Within DFT-PBEsol, the (110) Sc5Ag4Zn surface (P4/mmm) (thickness t = 7.2 Å) is found to have a density of states within about 0.2 eV of the Fermi energy of 1.182 states/eV per atom.
Within DFT-r2SCAN, a film with its surfaces parallel to the (110) planes of Ta3Pt4 (thickness of about 7 Å, with substitution of the outermost Ta by Ti) is found to have a density of states within about 0.2 eV of the Fermi energy of 0.512 states/eV per atom.
Within HISS, a (110) film of MgMnRhPt (about 9 Å thick) is found to have a density of states within about 0.2 eV of the Fermi energy of 0.217 states/eV per atom, a DOS spin polarization near EF of -28.65 % and a largest on-site spin moment of 4.463 μ_B.
A film with its surfaces parallel to the (100) planes of RuCoNiAl (≈7-Å-thick layer) was studied in DFT-r2SCAN, where its density of states within about 0.2 eV of the Fermi energy equals 0.617 states/eV per atom, its DOS spin polarization near EF equals -20.77 % and its largest on-site spin moment equals 1.858 μ_B.
Within r2SCAN+rVV10, a sheet of TaMo2Se6 (Cm) (2 layers) is found to have a density of states within about 0.2 eV of the Fermi energy of 0.403 states/eV per atom.
the (100) Mn3Pd7 surface (C2/m) (thickness t = 13.6 Å) was studied in DFT-PBEsol (remark: not the ground state), where its density of states within about 0.2 eV of the Fermi energy equals 0.825 states/eV per atom, its DOS spin polarization near EF equals -2.54 % and its largest on-site spin moment equals 4.129 μ_B.
Within WC, the (100) CaFeNiAs2 surface (I-4m2) (thickness t = 4.0 Å) (remark: not the ground state) is found to have a density of states within about 0.2 eV of the Fermi energy of 0.609 states/eV per atom, a DOS spin polarization near EF of -22.86 % and a largest on-site spin moment of 2.581 μ_B.
Within DFT-HSE06, GdCoSi3 (I4mm) is found to have a density of states within about 0.2 eV of the Fermi energy of 0.237 states/eV per atom, a DOS spin polarization near EF of -0.32 % and a largest on-site spin moment of 7.068 μ_B.
Within DFT-r2SCAN, the (11-20) surface of FeIr2 (P-3m1) (4.0 Å film) is found to have a density of states within about 0.2 eV of the Fermi energy of 1.022 states/eV per atom, a DOS spin polarization near EF of -13.90 % and a largest on-site spin moment of 3.254 μ_B.
Within DFT-HSE06, a film with its surfaces parallel to the (10-10) planes of Zr3CoNi2Al3 (approximately 12 Å thick, indexed in the unit cell of the ordered structure) is found to have a density of states within about 0.2 eV of the Fermi energy of 0.525 states/eV per atom.
The (100) surface of SrRh2As2 (I4/mmm) (8.1 Å film) was studied in DFT-r2SCAN, where its density of states within about 0.2 eV of the Fermi energy equals 0.333 states/eV per atom.
the (100) Mn2CrGeN surface (I4/mcm) (thickness t = 10.3 Å) was studied in DFT-HSE06, where its density of states within about 0.2 eV of the Fermi energy equals 0.258 states/eV per atom, its DOS spin polarization near EF equals -14.72 % and its largest on-site spin moment equals 3.363 μ_B.
A sheet of NiV2Se6 (C2/m) (2 layers) was studied in vdW-DF-cx, where its density of states within about 0.2 eV of the Fermi energy equals 0.315 states/eV per atom.
RuPtNi2 (I-4m2) was studied in HISS, where its density of states within about 0.2 eV of the Fermi energy equals 0.553 states/eV per atom and its ⟨vF⟩ equals 4.903 10⁵ m/s.
the (110) Rh3PtAl4 surface (P4/mmm) (thickness t = 6.2 Å) was studied in DFT-HSE06, where its density of states within about 0.2 eV of the Fermi energy equals 0.334 states/eV per atom.
the (100) Y2CuSe surface (Cmcm) (thickness t = 15.4 Å) was studied in r2SCAN+D3(BJ), where its density of states within about 0.2 eV of the Fermi energy equals 0.699 states/eV per atom.